[r2SCAN+rVV10] ordered SnSe0.25S0.75 (Pm, no. 6): mean atomic volume = 25.3 Å³/atom
[r²SCAN] lithium arsenide (P63/mmc, no. 194): dω/dP of the highest-frequency phonon = 13.8 cm-1/GPa, Grüneisen parameter of the highest-frequency mode = 1.07, minimum phonon Gruneisen parameter with a low-frequency cutoff of 50 cm-1 = -0.49, volumetric elastic modulus = 37 GPa
[r2SCAN+U] Mn2ZrGe4O12 (P4/nbm, no. 125), at 300 kelvin: phonon frequency at which cumulative κ_lat reaches 50% of the total = 57 cm^-1, phonon frequency at which cumulative κ_lat reaches 90% of the total = 225 cm^-1
[r²SCAN] SrZnSbF (P4/nmm, no. 129), at 300 kelvin (remark: These force constants put the top of the spectrum at 290 cm⁻¹, where frozen waves give 316, so the fit is doubtful): frequency ω at which the normalized cumulative κL of 100 nm grains reaches 50% = 52 cm^-1, frequency ω at which the normalized cumulative κL of 100 nm grains reaches 90% = 136 cm^-1